At the DFT (PBE) level, orthorhombic FeIrPdNi intermetallic (Pmmm, #47) shows a volume per atom of 13 A^3/atom. According to rigid-ion Morse (force field), cubic BaTiO₃ (+0.5% uniaxial strain along [110]) has an E(ε) − E(0) of 0.229 meV per atom and an axial stress under uniaxial loading (tensile positive) of 1.139 GPa. According to SevenNet-0 (machine-learned potential), YCuOTe (Pmm2) has a wavenumber of the lowest-lying optical phonon at the Brillouin zone centre (negative if imaginary) of 36.89 cm-1. According to DFT (PBE), tetragonal ruthenium nickel silicide RuNiSi₃ (I4mm, #107) has a DOS near E_F (about ±0.2 eV) of 0.617 states/eV per atom, a direction-averaged Drude plasma frequency of 3.828 eV, a Drude plasma frequency for light polarized in the basal plane of 4.081 eV, a Drude plasma frequency for light polarized along c of 3.264 eV, an orientation-averaged ρλ product of 14.62 10⁻¹⁶ Ω m² and a basal-plane resistivity scaling figure of merit (ρ_0λ) of 12.64 10⁻¹⁶ Ω m². According to DFT (PBE), trigonal hafnium zirconium selenide HfZr₂Se₆ (P3̄m1, #164) has a volume per atom of 24 A^3/atom. At the DFT (PBE) level, tetragonal InBAs₂ (P4̄m2, #115) (+4.5% biaxial strain in the (001) plane) shows a wavenumber of the lowest-lying optical phonon at the Brillouin zone centre (negative if imaginary) of 80.93 cm-1. At the DFT (PBEsol) level, trigonal ordered Ga₀.₅Al₀.₅N (P3m1, #156) (on the lattice of InAlN2) shows a Hill shear modulus of 97.51 GPa, a Young's modulus (Voigt–Reuss–Hill average) of 213.6 GPa, a stiffness matrix element C11 of 237.0 GPa, a stiffness matrix element C12 of 30.86 GPa and a stiffness matrix element C13 of 9.09 GPa. According to DFT (PBE), tetragonal lithium chromium indium fluoride LiCr₂InF₈ (I422, #97) (no spin) has a volume per atom of 11 A^3/atom. At the DFT (PBE) level, monoclinic MgZnSiO₄ (C2/m, #12) (-2% uniaxial strain along [010]) shows a volume per atom of 11 A^3/atom. According to PBE+D3(BJ), trigonal ordered NbMoS₀.₅Se₃.₅ (P3m1, #156) has a DOS near E_F (about ±0.4 eV) of 0.386 states/eV per atom. According to PBE+D3, trigonal potassium gold chloride K₂AuCl₃ (P3̄m1, #164) has an electron band mass of 0.58 m0. At the r2SCAN+rVV10 level, tetragonal Nb₂CN (P4/mmm, #123) (+1.5% shear strain between [001] and [110]) shows an average Fermi velocity of 7.979 10⁵ m/s.